[r2SCAN meta-GGA] monoclinic CuNb3O8 [P21/c]: volumetric mass density = 5.63 g/cc, energy relative to the most stable decomposition products = 18 meV per atom, cohesive energy = 6.40 eV atom⁻¹
[r2SCAN+rVV10] Rb2Bi2Hf3S10 [P42/m]: volumetric mass density = 4.72 g/cc, energy relative to the most stable decomposition products = 111 meV per atom, cohesive energy = 4.67 eV atom⁻¹
[r2SCAN meta-GGA] monoclinic Ca5F2O8Si2 [P21/c]: volumetric mass density = 2.92 g/cc, energy relative to the most stable decomposition products = -2 meV per atom, cohesive energy = 6.09 eV atom⁻¹; vs measured: density = 2.92 g/cm³ (reinhardbraunsite (humite group), P2_1/b, synthetic F end member)
[r2SCAN meta-GGA] monoclinic Cl4I5Re3 [P21/m]: volumetric mass density = 5.11 g/cc, energy relative to the most stable decomposition products = 4 meV per atom, cohesive energy = 3.29 eV atom⁻¹
[r2SCAN meta-GGA] tetragonal Co8LaNiSi4 [I4/mcm]: volumetric mass density = 7.49 g/cc, energy relative to the most stable decomposition products = 7 meV per atom, cohesive energy = 5.05 eV atom⁻¹, DOS at the Fermi level = 0.45 per eV per atom
[r2SCAN meta-GGA] tetragonal AuB2Cr2 [I-4m2]: volumetric mass density = 10.33 g/cc, energy relative to the most stable decomposition products = 89 meV per atom, cohesive energy = 4.81 eV atom⁻¹, DOS at the Fermi level = 0.29 per eV per atom
[r2SCAN meta-GGA] hexagonal InLaPt [P-62m]: volumetric mass density = 10.35 g/cc, cohesive energy = 5.11 eV atom⁻¹, DOS at the Fermi level = 0.79 per eV per atom
[r2SCAN meta-GGA] CaMgS2 [I41/amd]: volumetric mass density = 2.60 g/cc, energy relative to the most stable decomposition products = 47 meV per atom, cohesive energy = 4.45 eV atom⁻¹
[HSEsol] monoclinic As15CdGa15Po [Cm]: volumetric mass density = 5.61 g/cc, energy relative to the most stable decomposition products = 53 meV per atom
[r2SCAN meta-GGA] orthorhombic Ca2O7SbTa [Imma]: volumetric mass density = 5.79 g/cc, energy relative to the most stable decomposition products = 11 meV per atom, cohesive energy = 5.97 eV atom⁻¹
[revTPSS] orthorhombic Al3IrOs [Cmcm]: volumetric mass density = 11.32 g/cc, DOS at the Fermi level = 0.05 per eV per atom
[r2SCAN meta-GGA] 3C-BaO3Ru: volumetric mass density = 7.35 g/cc, energy relative to the most stable decomposition products = 31 meV per atom, cohesive energy = 5.39 eV atom⁻¹, DOS at the Fermi level = 0.25 per eV per atom
[r2SCAN meta-GGA] rhombohedral As2Ca6CsKSi2 [R3m]: volumetric mass density = 2.53 g/cc, energy relative to the most stable decomposition products = 62 meV per atom, cohesive energy = 3.18 eV atom⁻¹
[r2SCAN meta-GGA] tetragonal BaCa4Ru8Si8Sr [P-42m]: volumetric mass density = 5.61 g/cc, energy relative to the most stable decomposition products = 87 meV per atom, cohesive energy = 5.19 eV atom⁻¹, DOS at the Fermi level = 0.32 per eV per atom
[r2SCAN+rVV10] tetragonal InNaNb8 [P4/nmm]: volumetric mass density = 7.47 g/cc, energy relative to the most stable decomposition products = 41 meV per atom, cohesive energy = 5.80 eV atom⁻¹, DOS at the Fermi level = 1.07 per eV per atom
[r2SCAN+U] monoclinic Fe2O3 [C2/m]: volumetric mass density = 4.85 g/cc, energy relative to the most stable decomposition products = 46 meV per atom; vs measured: Fe2O3 (hexagonal, R-3c): density = 5.25 g/cm³ (298 K)
[r2SCAN meta-GGA] monoclinic Ge5SSe4 [C2/m]: volumetric mass density = 5.44 g/cc, energy relative to the most stable decomposition products = 120 meV per atom, cohesive energy = 3.38 eV atom⁻¹
[r2SCAN meta-GGA] tetragonal GaMn5Si [P4/nmm]: volumetric mass density = 6.55 g/cc, energy relative to the most stable decomposition products = 51 meV per atom, cohesive energy = 3.58 eV atom⁻¹, DOS at the Fermi level = 0.39 per eV per atom
[r2SCAN meta-GGA] cubic FGa [Fm-3m]: volumetric mass density = 4.20 g/cc, energy relative to the most stable decomposition products = 558 meV per atom, cohesive energy = 3.21 eV atom⁻¹
[r2SCAN meta-GGA] orthorhombic BGaO4Zn [Pnma]: volumetric mass density = 5.25 g/cc, energy relative to the most stable decomposition products = 52 meV per atom, cohesive energy = 5.26 eV atom⁻¹
[LAK] trigonal P2SrZn2 [P-3m1]: volumetric mass density = 4.40 g/cc, energy relative to the most stable decomposition products = -104 meV per atom
[r2SCAN meta-GGA] monoclinic AuHf2O12P3 [C2]: volumetric mass density = 5.36 g/cc, energy relative to the most stable decomposition products = 39 meV per atom, cohesive energy = 6.05 eV atom⁻¹
[r2SCAN0] Al16Hf7GeO40 [Pmm2]: volumetric mass density = 5.76 g/cc, energy relative to the most stable decomposition products = 107 meV per atom
[r2SCAN meta-GGA] orthorhombic B2CSc [Pbam]: volumetric mass density = 3.51 g/cc, energy relative to the most stable decomposition products = 19 meV per atom, cohesive energy = 6.66 eV atom⁻¹, DOS at the Fermi level = 0.20 per eV per atom